Simulation summary

Crystal	Symmetry	System	Functional	Remark	Result
orthorhombic HfCoSi	No. 62	Al dopant on a Co site (Al_Co), 1 of 8 replaced	r2SCAN+rVV10	-	density of states within about 0.4 eV of the Fermi energy 0.582 states/eV per atom
tetragonal Ni7As2Te	No. 139	-	r2SCAN meta-GGA	-	density of states within about 0.4 eV of the Fermi energy 0.699 states/eV per atom
cubic Ni3Si	No. 221	Ti dopant on a Si site (Ti_Si), 1 of 8 replaced	optB88-vdW	-	density of states within about 0.4 eV of the Fermi energy 0.633 states/eV per atom
tetragonal Sr2CuO2Cl2	No. 139	I dopant on a Cl site (I_Cl), 1 of 10 replaced	r2SCAN meta-GGA	-	density of states within about 0.4 eV of the Fermi energy 0.125 states/eV per atom
hexagonal PtTe	No. 194	-	r2SCAN meta-GGA	-	density of states within about 0.4 eV of the Fermi energy 0.535 states/eV per atom
beta-Nb2C	P-31m	N substituting for C (site 2 of 2), 1 in 9	optPBE-vdW	-	density of states within about 0.4 eV of the Fermi energy 0.472 states/eV per atom
tetragonal Li2InSbSe4	No. 119	-	MS-B86bl	-	density of states within about 0.4 eV of the Fermi energy 0.130 states/eV per atom
Ba6PtAs2	P-1	Co substituting for Pt, 1 in 4	r2SCAN+rVV10	-	density of states within about 0.4 eV of the Fermi energy 0.649 states/eV per atom
monoclinic Pt5Ni3Si8	No. 6	neutral vacant Si site (Va_Si) (site 6 of 8), supercell of 32 atoms	vdW-DF3-opt2	-	density of states within about 0.4 eV of the Fermi energy 0.268 states/eV per atom
rhombohedral CuInSn	No. 166	neutral H interstitial (H_i), supercell of 24 atoms	OFR2	-	density of states within about 0.4 eV of the Fermi energy 0.343 states/eV per atom
Fe8Zn	I4/mmm	neutral B interstitial, 27-atom cell	DFT (PBEsol)	-	density of states within about 0.4 eV of the Fermi energy 0.934 states/eV per atom; spin polarization ratio near the Fermi energy 6.08 %; maximum local spin moment 2.291 μB
tetragonal MoCo8	No. 139	-	BLYP	doubtful	density of states within about 0.4 eV of the Fermi energy 1.316 states/eV per atom; spin polarization ratio near the Fermi energy -49.19 %; maximum local spin moment 1.326 μB
tetragonal TiRh2Pd	No. 123	-	rev-vdW-DF2	-	density of states within about 0.4 eV of the Fermi energy 0.837 states/eV per atom
AlB2-type TaB2	P6/mmm	Cd substituting for Ta, 1 in 24	DFT (PBEsol)	-	density of states within about 0.4 eV of the Fermi energy 0.305 states/eV per atom
tetragonal Sr2Rh4ZnSn3	No. 115	-	r2SCAN meta-GGA	-	density of states within about 0.4 eV of the Fermi energy 0.449 states/eV per atom
hexagonal Mg6CuGa2	No. 189	neutral vacant Mg site (Va_Mg) (12-fold site), supercell of 27 atoms	mBEEF	-	density of states within about 0.4 eV of the Fermi energy 0.368 states/eV per atom
monoclinic Ti2IrGe2	No. 12	Sb dopant on a Ge site (Sb_Ge) (4-fold site), 1 of 12 replaced	MS1	-	density of states within about 0.4 eV of the Fermi energy 0.588 states/eV per atom
monoclinic Zr4GeP2	No. 11	neutral vacant Zr site (Va_Zr) (next to 4 P), supercell of 28 atoms	r2SCAN meta-GGA	-	density of states within about 0.4 eV of the Fermi energy 0.464 states/eV per atom
monoclinic Ag5Al3	No. 12	neutral vacant Ag site (Va_Ag) (site 3 of 3), supercell of 24 atoms	r2SCAN meta-GGA	-	density of states within about 0.4 eV of the Fermi energy 0.252 states/eV per atom
monoclinic RhPd3Ge4	No. 6	neutral Pd self-interstitial (Pd_i), supercell of 32 atoms	DFT-LDA	-	density of states within about 0.4 eV of the Fermi energy 0.282 states/eV per atom
trigonal ordered SnS0.75Se0.5Te0.75	No. 156	neutral vacant Sn site (Va_Sn) (site 2 of 4), supercell of 36 atoms	GAM	-	density of states within about 0.4 eV of the Fermi energy 0.193 states/eV per atom
cubic MnFeSi2	No. 225	Ga dopant on a Si site (Ga_Si), 1 of 16 replaced	DFT-LDA	-	density of states within about 0.4 eV of the Fermi energy 0.787 states/eV per atom
tetragonal Ti5Te4	No. 87	-	HSE12	-	density of states within about 0.4 eV of the Fermi energy 0.524 states/eV per atom
tetragonal Hf2Ge	No. 140	Be dopant on a Ge site (Be_Ge), 1 of 8 replaced	HSEsol	-	density of states within about 0.4 eV of the Fermi energy 0.421 states/eV per atom